As1 Au1 N2 V4 (P$\bar{6}$m2)
functional: WC
remark: doubtful: it includes the strain energy of another functional's geometry
enthalpy of formation: -0.91 eV atom⁻¹

Cu1 Hf1 Pd1 Pt1 (I$\bar{4}$m2), (100) facet, 7.9 Å thick film
functional: SOGGA
remark: doubtful: it includes the strain energy of another functional's geometry
γ$_{surf}$: 2.49 J m⁻²

MgSn4Se5 (C2/m)
functional: DFT-r2SCAN
cell parameter a: 7.245 angstrom
lattice constant b: 4.185 angstrom
unit-cell parameter c: 17.37 angstrom

Cr3 Mn2 O16 V1 W2 (Imm2)
functional: DFT-PBEsol
remark: not the ground state
net magnetization: 0.65 μ_B/atom

As1 Ca2 Cu2 Sb1 (P$\bar{6}$m2)
functional: DFT-r2SCAN
cell parameter a: 4.305 angstrom
unit-cell parameter c: 8.093 angstrom

Sb2 Sn1 Te4 (R$\bar{3}$m), $\mathrm{Hf_{Sb}}$, 1 out of 8
functional: r²SCAN+rVV10
calculated largest energy gap near the Fermi level: 0.671 eV
calculated gap between the highest occupied and lowest unoccupied levels: 0.000 eV

Al1 In2 Zr1 (I4/mmm), $\mathrm{Zn_{Al}}$, 1 out of 9
functional: r²SCAN+SOC
remark: doubtful: it includes the strain energy of another functional's geometry
substitutional energy: 0.36 eV

Ge7 Si5 Sn2 (P1), $\mathrm{C_{Ge}}$ (site 2 of 7), 1 out of 14
functional: DFT-HSE06
calculated largest energy gap near the Fermi level: 0.802 eV
calculated gap between the highest occupied and lowest unoccupied levels: 0.802 eV

L12 PtNi3 (Pm-3m), (311) surface, 6.5 Å film
functional: DFT-r2SCAN
electronic DOS in a window of about ±0.2 eV centered on the Fermi energy: 0.956 states/eV per atom
spin polarization near the Fermi level: -70.22 %
largest on-site spin moment: 1.007 μB

Pd1 Ta1 (P4/nmm), $\mathrm{Li_{Pd}}$, 1 out of 16
functional: PET-OMAD-S (machine-learned potential)
substitutional energy: 1.16 eV

Pd9Au2Zn (P4/mmm), neutral N interstitial, 24-atom cell
functional: OFR2
remark: doubtful
electronic DOS in a window of about ±0.4 eV centered on the Fermi energy: 0.868 states/eV per atom

Ga2Al5N7 (R3m), C substituting for N (site 1 of 7), 4.76% C
functional: MGGAC
remark: doubtful: the moment doesn't fit the electron count, so bands are partly filled on this k-mesh
net spin magnetisation per cell: 1.202 μB
largest on-site spin moment: 0.303 μB

As3 In5 Sb2 (C2/m), (001) facet, 13.1 Å thick film
functional: DFT-HSE06
electronic DOS in a window of about ±0.2 eV centered on the Fermi energy: 0.318 states/eV per atom

Fe3 Mn2 Ni2 (C2/m), (100) facet, 14.8 Å thick film
functional: DFT-HSE06
remark: not the ground state; doubtful: it includes the strain energy of another functional's geometry
γ$_{surf}$: 1.43 J m⁻²

antifluorite Mg$_{2}$Ge (Fm$\bar{3}$m), $\mathrm{Li_{Mg}}$, 1 out of 32
functional: r²SCAN+D3(BJ)
remark: doubtful: it includes the strain energy of another functional's geometry
substitutional energy: -0.01 eV

Au1 Ba2 N1 (R3m)
functional: DFT-PBEsol
elastic tensor component C$_{13}$: 29.53 GPa
elastic tensor component C$_{33}$: 83.69 GPa
elastic tensor component C$_{44}$: 22.25 GPa
ν$_{VRH}$: 0.327
isotropic aggregate V$_{P}$: 2.893 km s⁻¹
polycrystalline shear wave velocity: 1.466 km s⁻¹